the reaction Ru(cymene)(tmm)* → Ru(tmm)* + cymene* on Ru(0001) precovered with 10.1 H per nm² (1.59 nm² cell, cymene: p-cymene, tmm: trimethylenemethane) was studied in harmonic transition-state theory on optB88-vdW//rev-vdW-DF2 (remark: the same calculation in rev-vdW-DF2 missed its lab check on clean surfaces' barriers; the search may have missed a lower arrangement of the layer; any barrier to entering the layer is left out; DFT didn't follow the whole path; may be too fast, as any rise to the separated fragments isn't counted), where its log10 of the unblocked reaction probability per gas-surface encounter at 300 °C (no blocking by the layer) equals -2.2.